Calculations on Si: silicon with 4 C added, structure 827dd1 with r2SCAN yield a relative energy (starting structure = 0) of -6.11 eV.
Calculations on SiC: 4H-SiC with 1 C and 1 N added, and 2 Si removed, structure bcf83d with r2SCAN yield a relative energy (starting structure = 0) of -0.75 eV.
With PBEsol, we obtain for HfO2: polar orthorhombic HfO2 with 1 Al, 1 La and 1 O added, and 2 Hf removed, in charge state −2, structure de2065 a relative energy (starting structure = 0) of -0.51 eV.
Calculations on AlN: AlN with 1 C and 3 O added, and 1 Al and 2 N removed, in charge state −1, structure 1d1cc2 with PBEsol yield a relative energy (starting structure = 0) of -6.61 eV.
Calculations on SiO2: α-quartz with 3 C added, structure efc17c with PBEsol yield a relative energy (starting structure = 0) of 0.52 eV.